Computed values

With scalar-relativistic r2SCAN, we obtain for an isolated neutral Na–Cu atom pair (lowest electronic state found, spin-unrestricted) a net number of unpaired spins (0.45 Å apart) of 0.00, a net number of unpaired spins (0.5 Å apart) of 0.00, a net number of unpaired spins (0.6 Å apart) of 2, a net number of unpaired spins (0.7 Å apart) of 2, a net number of unpaired spins (0.8 Å apart) of 2 and a net number of unpaired spins (1.2 Å apart) of 0.00.
With scalar-relativistic CCSD(T), we obtain for an isolated neutral F–Bi atom pair (lowest electronic state found, spin-unrestricted) (remark: unlike r2SCAN's) a net number of unpaired spins (0.35 Å apart) of 2.